{"formula": "B at the coincidence interface of Cu(111) with Si-terminated 3C-SiC(111)", "case": "one solute atom per 0.72 nm², matched at 13:9 surface cells, rotated by 13.9°, SiC strained by -1.4% and -1.4%", "xc": "r2SCAN", "remark": "not checked against measurements; an idealized interface, with no sites tried inside the SiC", "lowest segregation energy, referenced to an interstitial site in bulk Cu (negative values favour segregation) [eV]": -0.99}
{"formula": "B at the Cu/α-Al2O3 coincidence phase boundary, (111) plane of Cu against the Al-terminated (0001) plane of α-Al2O3", "case": "substituting for Cu 1.7 Å from the interface plane, one solute atom per 0.72 nm², matched at 13:4 surface cells, rotated by 13.9°, Al2O3 strained by -4.2% and -4.2%", "xc": "r2SCAN", "remark": "not checked against measurements; an idealized interface, with no sites tried inside the Al2O3; the cell's two interfaces act on each other across the thin layer; a lower, rearranged form isn't counted", "E_seg vs. interstitial solute in bulk Cu (E_seg < 0: segregation favored) [eV]": -0.92}
{"formula": "boron at the commensurate interface between Cu(111) and the Ta-terminated (0001) surface of trigonal Ta2N", "case": "substituting for Cu 0.6 Å from the interface plane, one solute atom per 0.72 nm², matched at 13:9 surface cells, rotated by 13.9°, Ta2N strained by -1.2% and -1.2%", "xc": "r2SCAN", "remark": "not checked against measurements; an idealized interface, with no sites tried inside the Ta2N", "E_seg vs. interstitial solute in bulk Cu (E_seg < 0: segregation favored) [eV]": -1.16}